CsBeScTe3 [Cmcm] was studied in r2SCAN+rVV10, where its heat of formation equals -1.2 eV per atom.